DFT results

## Ba4Bi2O in I4mm, (100) surface, 5.2 Å film
r2SCAN results
IP: 2.26 eV